Calculated properties

Calculations on a surface Ga atom (bonded to 5 O, and to O of the adsorbate; 1.6 Å below the adsorbate-free surface's top heavy atom) beside intact adsorbed acetic acid on bare (010) β-Ga2O3 (coverage 0.73 per nm²) with PBEsol ΔSCF on r²SCAN+rVV10 geometries (remark: its lab check passed, but had no case like this; the surface is metastable, as it has a lower form; its calibration, in a metal, may not carry over; at best metastable, as a reacted form is lower; a bond of the surface opens) yield a Ga 2p3/2 BE (vs. E_vac of the adsorbate-free surface, one-point calibration to experiment) of 1122.93 eV.